Computed values

Task: estimate the HSE06 on r2SCAN geometries result for an O atom (bonded to 3 In and 1 Ga; 3.71 Å from the defect) at interstitial H (charge -1; as a hydroxyl; nearest metals Zn at 2.4 Å, Ga at 2.6 Å, In at 2.7 Å, In at 2.8 Å and Ga at 3.0 Å) in amorphous multicomponent oxide with In, Ga and Zn cations in a mole ratio of 2:3:1 (remark: such values missed their lab check; a learned potential made the glass; it may ionize in a larger cell; metals trap two of the electrons, and in HSE06 such forms are almost never as stable as charge +1; the sign means little, as η is near 1).
Answer: NQCC C_Q for ¹⁷O 3.23 MHz

Q: What does HSE06 on r2SCAN geometries give for an O atom (bonded to 4 In; 2.69 Å from the defect) at interstitial H (charge -1; as H on metal; nearest metals In at 1.8 Å, In at 1.9 Å, In at 3.0 Å, In at 3.5 Å and Zn at 3.6 Å) in amorphous indium-zinc oxide (5:1 In:Zn) (remark: such values missed their lab check; a learned potential made the glass; usually not the lowest form at this charge)?
A: The NQCC C_Q for ¹⁷O is -1.71 MHz.

Task: estimate the LAK on r2SCAN geometries result for an O atom (bonded to 3 Ga; 3.06 Å from the defect) at an O vacancy (charge 0; the missing O was bonded to 2 Ga and 1 Zn; nearest metals Ga at 1.5 Å, Ga at 1.7 Å, Zn at 2.6 Å, Zn at 3.2 Å and Ga at 3.6 Å) in amorphous gallium-zinc oxide (2:1 Ga:Zn) (remark: such values missed their lab check; a learned potential made the glass).
Answer: NQCC C_Q for ¹⁷O 5.58 MHz

Q: What does LAK on r2SCAN geometries give for an O atom (bonded to 2 In and 1 Ga; 3.94 Å from the defect) at interstitial H (charge +1; as a hydroxyl; nearest metals Ga at 2.2 Å, Zn at 2.4 Å, Ga at 2.7 Å, In at 2.8 Å and In at 2.9 Å) in amorphous multicomponent oxide with In, Ga and Zn cations in a mole ratio of 1:4:1 (remark: such values missed their lab check; a learned potential made the glass)?
A: The NQCC C_Q for ¹⁷O is 5.42 MHz.

Q: What does LAK on r2SCAN geometries give for an O atom (bonded to 4 In; to 3 In and 1 Ga without the defect; 3.94 Å from the defect) at interstitial H (charge -1; as a hydroxyl; nearest metals In at 2.5 Å, Ga at 2.7 Å, In at 2.8 Å, In at 2.8 Å and Ga at 2.9 Å) in amorphous indium-gallium oxide (2:1 In:Ga) (remark: such values missed their lab check; a learned potential made the glass; it may ionize in a larger cell; metals trap two of the electrons, and in HSE06 such forms are almost never as stable as charge +1; includes a lasting rearrangement of the glass)?
A: The NQCC C_Q for ¹⁷O is 1.60 MHz.

Task: estimate the r2SCAN with semicore states result for an O atom (bonded to 1 In and 3 Zn at 1.93 to 2.32 Å) in amorphous indium-zinc oxide (1:5 In:Zn) (quenched structure 6, no defects) (remark: such values missed their lab check; a learned potential made the glass).
Answer: NQCC C_Q for ¹⁷O 1.99 MHz

Q: What does HSE06 on r2SCAN geometries give for an O atom (bonded to 2 In and 1 Ga; to 3 In and 1 Ga without the defect; 3.05 Å from the defect) at an O vacancy (charge +2; the missing O was bonded to 3 In; nearest metals In at 2.0 Å, In at 2.3 Å, In at 2.4 Å, Ga at 3.1 Å and Ga at 3.4 Å) in amorphous In-Ga-Zn oxide (In:Ga:Zn = 3:2:1) (remark: such values missed their lab check; a learned potential made the glass; the sign means little, as η is near 1)?
A: The NQCC C_Q for ¹⁷O is 3.14 MHz.

Task: estimate the HSE06 on r2SCAN geometries result for an O atom (bonded to 3 Ga; 3.97 Å from the defect) at interstitial H (charge -1; as a hydroxyl; nearest metals Ga at 2.5 Å, Ga at 2.5 Å, Ga at 2.6 Å, Ga at 2.6 Å and Ga at 3.0 Å) in amorphous indium-gallium oxide (1:5 In:Ga) (remark: such values missed their lab check; a learned potential made the glass; metals trap two of the electrons, and in HSE06 such forms are almost never as stable as charge +1).
Answer: NQCC C_Q for ¹⁷O 6.83 MHz

Q: What does HSE06 on r2SCAN geometries give for an O atom (neighbours In at 2.07 Å (which has 5 O), In at 2.12 Å (5 O), In at 2.17 Å (6 O), In at 2.29 Å (5 O); 2.72 Å from the defect) at interstitial H (charge -1; as H on metal; nearest metals In at 1.7 Å, In at 3.1 Å, In at 3.1 Å, In at 3.2 Å and In at 3.5 Å) in amorphous In$_{2}$O$_{3}$ (a-In$_{2}$O$_{3}$) (remark: such values missed their lab check; a learned potential made the glass; usually not the lowest form at this charge; includes a lasting rearrangement of the glass)?
A: The NQCC C_Q for ¹⁷O is -3.17 MHz and the electric field gradient asymmetry parameter is 0.22.

Task: estimate the LAK on r2SCAN geometries result for an O atom (bonded to 1 Ga and 2 Zn; 2.96 Å from the defect) at interstitial H (charge -1; as H on metal; nearest metals Zn at 1.6 Å, Zn at 1.7 Å, Ga at 2.7 Å, Zn at 3.0 Å and Ga at 3.5 Å) in amorphous gallium-zinc oxide (1:2 Ga:Zn) (remark: such values missed their lab check; a learned potential made the glass; usually not the lowest form at this charge; includes a lasting rearrangement of the glass).
Answer: NQCC C_Q for ¹⁷O 4.51 MHz

Task: estimate the r2SCAN result for an O atom (neighbours Ga at 1.87 Å (which has 4 O), In at 2.15 Å (6 O), In at 2.16 Å (4 O); 2.44 Å from the defect) at interstitial H (charge -1; as H on metal; nearest metals Ga at 1.8 Å, In at 1.9 Å, Ga at 2.6 Å, In at 2.8 Å and Zn at 3.5 Å) in amorphous InGaZnO$_{4}$ generated with a cooling rate of 3 K/ps (remark: such values missed their lab check; a learned potential made the glass; usually not the lowest form at this charge; includes a lasting rearrangement of the glass).
Answer: NQCC C_Q for ¹⁷O 3.71 MHz and electric field gradient asymmetry parameter 0.71

Task: estimate the LAK on r2SCAN geometries result for an O atom (bonded to 3 In and 1 Zn; 2.45 Å from the defect) at two interstitial H from a split H2 (charge 0; as one H on metal and a hydroxyl; the metals nearest to either H are Zn at 1.8 Å, In at 2.0 Å, Zn at 2.5 Å, In at 2.6 Å and In at 2.6 Å) in amorphous indium-zinc oxide (2:1 In:Zn) (remark: such values missed their lab check; a learned potential made the glass).
Answer: NQCC C_Q for ¹⁷O 2.39 MHz